DFT results

* hydroxylated monoclinic HfO2(-111), with 2.3 terminal OH and 2.3 bridging OH per nm², F atom (bonded to Hf; one of 2 alike) of intact adsorbed HfF4, coverage 0.76 per nm²: r2SCAN ΔSCF on r2SCAN+rVV10 geometries (remark: its lab check passed, but had no case like this) F 1s core-electron binding energy (CEBE) from the adsorbate-free substrate's vacuum level on a scale anchored to one measured line 689.34 eV
* amorphous InGaZnO4 with 6.9 OH per nm², F atom (in F5W; bonded to W, and to Ga of the surface) of the adsorbed product of the step O-H* + WF6 → O-WF5* + HF, coverage 0.86 per nm²: PBEsol ΔSCF on r2SCAN+rVV10 geometries (remark: its lab check passed, but had no case like this; one small patch, and a learned potential made the glass; the surface is metastable, as it has a lower form; the product may have lower forms) F 1s core-electron binding energy (CEBE) from the adsorbate-free substrate's vacuum level on a scale anchored to one measured line 690.35 eV
* Ru(0001) (clean surface), F atom (bonded to 2 Ru of the surface) of reacted NF3 (split into N (on Ru) and 3 × F (on Ru)), θ = 0.99 nm⁻²: RPBE ΔSCF on r2SCAN+rVV10 geometries (remark: its lab check passed, but had no case like this; other products may be lower) binding energy Eb of the fluorine 1s level with respect to the Fermi energy after calibration to one experimental line 682.83 eV
* amorphous Al₂O₃ surface with OH at an areal density of 7.2 nm⁻², F atom (in F2S; bonded to S; one of 2 alike) of reacted SF4 (split into F2OS (with O from the slab, with no bond to the surface), HF (with H from the slab, with no bond to the surface) and F (on Al)), θ = 0.90 nm⁻²: PBEsol ΔSCF on r2SCAN+rVV10 geometries (remark: its lab check passed, but had no case like this; one small patch, and a learned potential made the glass; the surface is metastable, as it has a lower form; other products may be lower) F 1s core-electron binding energy (CEBE) from the adsorbate-free substrate's vacuum level on a scale anchored to one measured line 691.97 eV